Simulation summary

LAK with a full core hole on r²SCAN geometries run on amorphous InGaZnO4 generated with a cooling rate of 270 K/ps, O atom (of a hydroxyl; neighbours Zn at 2.00 Å (which has 4 O), In at 2.16 Å (5 O), In at 2.60 Å (6 O); H at 0.977 Å; 0.98 Å from the defect) at interstitial H (charge +1; as a hydroxyl; nearest metals Zn at 2.3 Å, In at 2.5 Å, Zn at 2.8 Å, In at 2.9 Å and Zn at 3.1 Å), 1 eV broadening, energy scale calibrated to ZnO's measured peak (remark: such values missed their lab check; a learned potential made the glass) finished: rising-edge energy at 0.25 Mb in the O K-edge absorption spectrum = 533.43 eV, intensity-weighted mean energy of the O K-edge absorption (528–548 eV) = 539.14 eV, position of the 1st of 2 absorption peaks at the O K edge = 535.7 eV, energy position of oxygen K-edge XANES peak 2 of 2 = 539.4 eV